Crystal, Space group, System, Theory, Remark, Result
wurtzite AlN, P6₃mc, "V_Al–V_N pair, total magnetization (μB): 0 for q = +2, 1 for q = +1", DD-r2SCAN, the spin is unsure; may be a broken-symmetry spin state; such values missed their lab check, "structural relaxation energy of the q = +2 state from the atomic positions of the q = +1 state 0.78 eV; Huang–Rhys factor on the q = +2 potential energy surface, starting from the q = +1 structure 12; effective mode energy in charge state +2, one-dimensional +2/+1 configuration coordinate 58 meV; structural relaxation energy of the q = +1 state from the atomic positions of the q = +2 state 0.83 eV; Huang–Rhys factor on the q = +1 potential energy surface, starting from the q = +2 structure 12; effective mode energy in charge state +1, one-dimensional +2/+1 configuration coordinate 61 meV"
diamond-cubic Ge, Fd-3m, "Au on Ge's site, at the measured lattice, charge -2, spin 1/2, about Cs symmetry, nucleus: Ge with 4 Ge at 2.45 to 2.46 Å, 2.45 Å from the atom with the most spin, mean of 2 alike", r2SCAN on HSE06 geometries, sensitive to the k-mesh, atomic spin population (Voronoi partitioning) 0.028 electrons
cyclo[CH(SiCl)CHCHCHCH]* ⟶ (Cp)* + SiCl* on Mo₅Si₃(110) with Si termination, -, -, harmonic transition-state theory on r2SCAN+rVV10//rev-vdW-DF2, the same calculation in rev-vdW-DF2 missed its lab check on barriers, "log10 of the forward rate constant in s⁻¹ at 200 °C 3.9; log10 of the forward rate constant in s⁻¹ at 300 °C 5.6; log10 of the forward rate constant in s⁻¹ at 400 °C 6.8; log10(k_rev/s⁻¹) at 300 °C, per site at unit coverages 8.4"
Si dangling bond with three N back-bonds and added OH near the Si₃N₄ interface on the polar faces of Al₀.₂₅Ga₀.₇₅N, -, "interface 2 between Al₀.₂₅Ga₀.₇₅N (N face, (0001̄)) and amorphous Si₃N₄, 1.0 Å into the Si₃N₄", DFT (r2SCAN), one site in one model; this method missed its lab check, "equilibrium O-H bond length, charge state 0 0.968 Å; harmonic O-H stretch wavenumber, charge state 0 3618 cm⁻¹; anharmonic O–H stretch-mode frequency at charge state 0 3376 cm⁻¹; harmonic O-D stretching-mode wavenumber in the 0 charge state 2634 cm⁻¹; anharmonic O-deuterium stretching vibrational frequency in the 0 charge state 2506 cm⁻¹"
H interstitial near the SiO₂/4H-SiC(11̄00) interface, -, "1.8 Å into the 4H-SiC from interface 2, bonded to 1 Si at charge +1, bonded to 1 Si at charge -1", HISS, one site in one model; includes a wider rearrangement of the stack; involves a charge that breaks a bond of the interface's own; the defect moves or rebonds away from this site; the same calculation in HSE06 missed its lab check, U_eff = E(q+1) + E(q−1) − 2E(q) at q = 0 1.38 eV
"wz-ZnO with Ge and compensating vacancies on 4.17% and 4.17% of the cation lattice sites, respectively", -, "stress-free, one Zn₄₄Ge₂O₄₈ SQS, homogeneous ferroelectric reversal along the path through the layered-hexagonal nonpolar reference", DFT (PBEsol), the same calculation in r2SCAN+rVV10 missed its lab check; real films switch at far lower fields, "forward-switching intrinsic Ec, from the steepest gradient of the energy–polarization path 15.9 MV/cm; intrinsic switching field from the maximum slope of the energy path, backward 15.9 MV/cm"
bixbyite In₂O₃, -, "Ag_In center, ground-state configuration in each charge state", DFT (r2SCAN), not checked against measurements, "relaxation volume of the defect with charge 0 1.1 Å^3; minimum dE_f/dε over defect orientations for biaxial tensile strain in the (001) plane, charge state 0 -35 meV/%; (dE_f/dε_∥)_max over orientations, (001) biaxial strain, tension positive, q = 0 6 meV/%; dE_f/dε for uniaxial stress ∥ [110] (ε > 0 in tension, q = 0, min. over orientations) -53 meV/%; strain derivative of the defect formation energy for uniaxial stress along [110] (tensile strain positive), charge state 0, maximum over defect orientations 57 meV/%"
the gas-phase dissociative ionization e⁻ + TeCl(NEt2) → Te(NEt2)⁺ + Cl + 2 e⁻, -, -, ωB97M-V//ωB97X-D3(BJ), not checked against measurements; a ground state's spin is unsure; spin-contaminated, thermochemical threshold Eth(0 K) 10.07 eV
"Si(100)-(2×1), with one H on each dimer atom", -, "band of the symmetric B-Cl stretch of Cl bonded to B (mixed with the Si-B stretch of B bonded to two Cl and Si; motion of the slab's own bonds; the lower in wavenumber of 2 such; one mode per cell) at the reacting site after the step Si-H* + BCl3 → Si-BCl2* + HCl, 1.2 nm² cell", DFT (PBEsol), the product may have lower forms, average length of the stretching bonds 1.748 Å
In₀.₅Ga₀.₅As(110) (clean surface), -, "etch step *GaBr + HBr(g) → *GaBr-Br + H (on 1 As), where Br is shared with Ga (HBr splitting its H-Br bond; once the site has reacted with 1 HBr), 1.46 nm² slab model", HSE06-D3(BJ)//r2SCAN+rVV10, "its k-points omit Γ, so the gap may be too wide; the alloy is an ordered stand-in; the molecule first splits at other atoms; the saddle covers only a later part of the step", "theoretical E_gap (thin slab, incl. surface states, TS) 2.00 eV"
α-cristobalite SiO₂(101) with a single-silanol density of 4.9 nm⁻², -, "band of the Si-O stretch of O bonded to Hf and Si (mixed with the Hf-O stretch of O bonded to Hf and Si; one mode per cell) at the reacting site after the step O-H* + HfCp2Cl2 → O-Hf(C5H5)2Cl* + HCl, A_cell = 1.6 nm²", DFT (PBEsol), the product may have lower forms, average length of the stretching bonds 1.614 Å
SiO₂ on (001)-oriented Si, -, Si atom (bonded to 3 O at 1.64 to 1.69 Å and 1 S at 2.00 Å; bonded to the added S; 3.1 Å into the amorphous SiO2 from the interface) at a Si dangling bond (backed by three O) with added S (charge -1; 2.9 Å into the amorphous SiO2 from the interface) in a stack, HSE06 ΔSCF, atoms' shifts narrowly missed their lab check; one small model of the interface; the frozen core made Si's shifts 12% too large in test molecules; includes this model's interface dipole, Si 2p core-level shift relative to the mean binding energy inside defect-free Si 1.78 eV
single interstitial Mo atom in a-Y₂Si₂O₇, -, "charge state +2, ground-state site in each structural model, averaged over models", DFT (r2SCAN), a learned potential made the glass, net Bader charge of Mo 1.42 e; total magnetic moment 4 μB
gas-phase dissociation Pt(OH)(hfac)⁺ → Pt(hfac) + OH⁺, -, hfac: hexafluoroacetylacetonato, ωB97M-V//ωB97X-D3(BJ), not checked against measurements, fragmentation energy at 0 K 7.53 eV
zircon-type HfSiO₄, -, "Si_Hf–V_Hf pair, charge state -4, C2 symmetry", PBEsol at r2SCAN's lattice, -, average distance between the defect Si atom and 2 neighboring O atoms 1.603 Å
the reaction HCOOH* + Cl* → HCOO* + HCl* on Mo(321) precovered with 7.2 Cl per nm², -, 1.11 nm² cell, harmonic transition-state theory on RPBE//rev-vdW-DF2, "the layer rearranges into a higher form than its reference, and a lower one may exist; the barrier may be too high, as the path starts above the reactants' lowest state", "lg(kf/s⁻¹) at 200 °C, site-normalised, unit coverages -2.4; lg(kf/s⁻¹) at 300 °C, site-normalised, unit coverages 0.4; lg(kf/s⁻¹) at 400 °C, site-normalised, unit coverages 2.4"
insertion SiH₂I₂(g) + SiF₂(g) → SiHF₂SiHI₂(g), -, -, PW6B95-D3(BJ)//ωB97X-D3(BJ), the same calculation in ωB97M-V missed its lab check on activation energies, H(TS) − H(separated reactants) at 298 K on the singlet (S = 0) surface 90.8 kJ/mol
"bare, unpassivated (111) Cu₂O", -, "surface Cu atom (bonded to O, and to Cl of the adsorbate; 0.5 Å below the adsorbate-free surface's top heavy atom) beside reacted AlMe2Cl (split into CH3AlCl (on Cu and O) and CH3O (with O from the slab, with no bond to the surface)), areal coverage of 0.81 per square nanometer", r2SCAN ΔSCF on r2SCAN+rVV10 geometries, "its lab check passed, but had no case like this; another termination may be more stable; the surface is metastable, as it has a lower form; its calibration, in a metal, may not carry over; other products may be lower; less sure for a transition metal in a compound", "Cu 2p3/2 BE (vs. E_vac of the adsorbate-free surface, one-point calibration to experiment) 937.90 eV"
O_i near the a-Al₂O₃/a-SiO₂ interface, -, "in amorphous SiO₂, 0.1 Å away from interface 2, relaxed coordination 1 × Al + 1 × O in charge state +1 and 3 × Al in charge state -2", hybrid DFT (HSE06), one site in one model; a metastable level; this method missed its lab check, ε_vert(-1→-2) − E_VBM(a-Al₂O₃) 3.02 eV; energy gained by relaxing the defect in charge state -2 from the geometry of charge state -1 1.79 eV; ε_vert(-2→-1) − E_VBM(a-Al₂O₃) 0.27 eV; energy gained by relaxing the defect in charge state -1 from the geometry of charge state -2 0.96 eV; mass-weighted displacement ΔQ between charge states -1 and -2 4.2 amu^½ Å
RuAl, Pm3̄m, "Rh diffusing by the vacancy mechanism, occupying the Al lattice site, associated with a missing Al atom", RPBE on r2SCAN geometries, "not checked against measurements; a lower, disordered structure isn't counted; an upper bound; activation energies built on it missed their lab check", "migration barrier in all three dimensions 3.40 eV; highest saddle-point energy for solute jumps, relative to the most stable solute–vacancy pair 1.50 eV"
monoclinic HfO₂, P2₁/c, "Lu_Hf–Y_Hf pair, charge -1, spin 1/2, about C1 symmetry, nucleus: Lu with 7 O at 2.16 to 2.29 Å, part of the defect, 2.24 Å from the atom with the most spin", DD-PBE0 on HSE06 geometries, this charge is never the stable one, atomic spin population (Voronoi partitioning) -0.001 electrons
wurtzite GaN, P63mc, "Fe on Ga's site next to O on N's site, charge 0, spin 2, about Cs symmetry, nucleus: Ga with 4 N at 1.92 to 1.96 Å, 3.12 Å from the atom with the most spin, mean of 2 alike", PBEsol on HSE06 geometries, -, ⁶⁹Ga quadrupole coupling constant -4.62 MHz; atomic spin population (Voronoi partitioning) 0.011 electrons
the reaction CHC(C)CH(O)CC* → CHC(C)CHO* + C2* on Ir(100), -, -, harmonic transition-state theory on r2SCAN+rVV10//rev-vdW-DF2, the same calculation in rev-vdW-DF2 missed its lab check on barriers, "log10 of the forward rate constant in s⁻¹ at 200 °C 8.8; log10 of the forward rate constant in s⁻¹ at 300 °C 9.6; log10 of the forward rate constant in s⁻¹ at 400 °C 10.2; log10(k_rev/s⁻¹) at 300 °C, per site at unit coverages 6.5"
TiN, Fm3̄m, "Y diffusing by the vacancy mechanism, occupying the Ti lattice site, associated with a missing Ti atom", DFT (r2SCAN), -, yttrium Bader net charge in the minimum-energy state 1.85 e; magnetic moment of Y in the lowest-energy state 0 μB; relaxation volume Ω_rel of the lowest-energy state 6.8 Å^3; shortest Y–N interatomic distance in the most stable configuration 2.21 Å